Relaxed structures from a DFT study of the gas-phase protolysis Ru(dmpd)2 + HI → Ru(dmpd)I + Hdmpd; Hdmpd: 2,4-dimethyl-1,3-pentadiene, dmpd: 2,4-dimethylpentadienyl

They can include metastable forms and fragments. Learned potentials proposed many of the starting structures.

The products' complex (14 C, 23 H, 1 I and 1 Ru atoms, singlet), relaxed in ωB97X-D3(BJ):
39
pbc="F F F"
Ru -0.284 -0.507 -0.387
C 1.052 -1.883 0.616
H 1.892 -2.317 0.063
H 0.413 -2.626 1.085
C 1.265 -0.577 1.14
C 2.622 0.082 1.092
H 3.073 0.016 2.096
H 2.563 1.148 0.823
H 3.299 -0.431 0.399
C 0.153 0.204 1.608
H 0.325 1.281 1.713
C -1.155 -0.319 1.73
C -1.439 -1.579 2.528
H -1.543 -1.272 3.584
H -0.654 -2.339 2.488
C -2.303 0.658 1.872
H -2.584 0.769 2.934
H -2.062 1.651 1.477
H -3.187 0.272 1.34
C 0.152 -1.164 -2.431
H -0.76 -1.008 -3
H 0.598 -2.151 -2.581
C 1.045 -0.115 -2.123
C 2.534 -0.346 -2.222
H 3.118 0.401 -1.668
H 2.802 -1.351 -1.865
H 2.827 -0.288 -3.283
C 0.58 1.121 -1.583
H 1.356 1.828 -1.27
C -0.764 1.489 -1.251
C -1.857 0.621 -1.459
H -2.788 0.887 -0.951
H -2.01 0.07 -2.382
C -0.933 2.819 -0.548
H -0.845 3.616 -1.304
H -1.928 2.912 -0.095
H -0.167 3 0.219
I -2.023 -2.53 -0.62
H -2.384 -2.042 2.215

An intermediate (14 C, 23 H, 1 I and 1 Ru atoms, singlet), relaxed in ωB97X-D3(BJ):
39
pbc="F F F"
Ru 0.064 0.104 -0.031
C 1.66 -1.095 0.911
H 2.617 -1.271 0.413
H 1.097 -2.01 1.093
C 1.547 0.106 1.637
C 2.745 1.015 1.783
H 3.148 0.9 2.803
H 2.484 2.072 1.632
H 3.543 0.739 1.081
C 0.29 0.643 2.082
H 0.32 1.661 2.48
C -0.995 0.1 1.837
C -1.203 -1.29 1.371
H -2.264 -1.539 1.254
H -0.681 -2.069 1.943
C -2.206 0.904 2.235
H -2.542 0.581 3.234
H -1.99 1.981 2.272
H -3.04 0.732 1.54
C -1.274 1.653 -0.867
H -0.655 2.463 -1.243
H -2.134 1.986 -0.278
C -1.435 0.427 -1.548
C -2.752 -0.315 -1.536
H -2.6 -1.403 -1.458
H -3.392 0.03 -0.711
H -3.288 -0.109 -2.476
C -0.322 -0.27 -2.159
H -0.546 -1.268 -2.549
C 1.05 0.034 -2.008
C 1.433 1.189 -1.233
H 2.487 1.198 -0.934
H 1.078 2.18 -1.517
C 2.05 -0.991 -2.478
H 2.231 -0.841 -3.555
H 3.012 -0.868 -1.961
H 1.673 -2.014 -2.321
I -0.44 -3.794 -1.036
H -0.771 -1.551 0.298
